First-principles data

compound & symmetry & case & method & remark & result \\
\hline
Au$_3$Mg & P6$_3$/mmc, no. 194 & (0001) surface plane & DFT (r2SCAN) & - & work function 4.68 eV \\
Ba3Mg4Si4 & I4/mmm & - & DFT-PBE & - & volume 26.3 Å³/atom \\
CsScRh5As2 & P4/mmm & (001) surface, another cut & DFT-PBE & - & surface energy 0.48 J/m2 \\
Gd5Ni3 & P-1 & - & DFT (r2SCAN) & - & formation energy -0.20 eV/atom \\
NpGe3 & Pm-3m & - & DFT (r2SCAN) & - & magnetic moment 0.00 μB/atom \\
BeCaO$_2$ & P3$_1$21, no. 152 & - & DFT (r2SCAN) & - & computed band gap 5.87 eV \\
AlAsO$_4$ (aluminum orthoarsenate) & R32, no. 155 & - & r2SCAN+rVV10 & - & magnetic moment 0.00 μB/atom \\
BeRb$_2$GeO$_4$ & I$\bar{4}$, no. 82 & - & DFT (r2SCAN) & - & hole self-trapping energy 0.63 eV; depth of the self-trapped hole's level 1.77 eV \\
3C-SiC, doped with 10^19 cm⁻³ Al, grown at 1800 °C with anion share 0.5 and 10^−1 bar of hydrogen, annealed at 1200 °C & - & - & r2SCAN & hydrogen from H2 or its compound with the anion, whichever gives it the lower chemical potential; in holes, at the solubility limit & log10 of the doping limit per cm³ 20.25 \\
Rh$_2$NdSb$_2$ & P4/nmm, no. 129 & - & DFT (r2SCAN) & 4f moments left out; the magnetic order is undecided & largest atomic moment 0.36 μB; magnetisation 0.04 T; size of the spin polarisation at Fermi level 3 %; lead of parallel spins over the best other order -1 meV per magnetic atom \\
C: diamond with 1 N, 2 Si and 1 H added, and 4 C removed, in charge state −1, structure ef235a & - & - & PBEsol & - & energy from the start -0.02 eV \\
BiPbPt & P2$_1$3, no. 198 & (100) surface plane & RPBE & - & adsorption energy of H by RPBE 0.20 eV \\
Au$_4$Lu & I4/m, no. 87 & (211) surface plane & r2SCAN+rVV10 & - & surface energy 1.65 J/m2 \\
GaCa$_3$N$_3$ & P6$_3$/m, no. 176 & - & DFT (r2SCAN) & - & volume 16.0 Å³/atom \\
K$_2$TeS$_2$ & Cmc2$_1$, no. 36 & - & r2SCAN+rVV10 & - & volume 28.7 Å³/atom \\
double perovskite MnSr$_2$TeO$_6$ & P2$_1$/c, no. 14 & - & r2SCAN+U & - & formation energy -2.42 eV/atom \\